Simulation summary

DFT (r2SCAN) predicts that KCa2CuO2Cl3 (P4/nmm) has a largest atomic moment of 0.51 μB, a magnetisation of 0.00 T and a lead of parallel spins over the best other order of -90 meV per magnetic atom. r²SCAN+rVV10 predicts that RbCu2FeS3 (Pmm2) has a largest atomic moment of 3.28 μB, a magnetisation of 0.00 T, a size of the spin polarisation at Fermi level of 0.0 % and a lead of parallel spins over the best other order of -372 meV per magnetic atom.